Computed values

TiCo2NiSi5 (space group P3m1), +0.8% uniaxial strain along [11-20]; DFT-PBEsol; reflectance at 589 nm 48.87 %; optical constant n at 589 nm 4.226; k at 589 nm 2.398; optical constant n at 193 nm 1.650; k at 193 nm 2.743